| Formula | Space group | Functional | Mean interband ε2 from 800 to 2500 nm |
|---|---|---|---|
| V2AuAl | P4/mmm | r2SCAN | 21 |
| Sr2Pd6SiB | R-3m, rhombohedral | r2SCAN | 32 |
| Nb2WZn | P4/mmm, tetragonal | r2SCAN | 45 |
| CaInAs | P4/nmm, tetragonal | r2SCAN+rVV10 | 11 |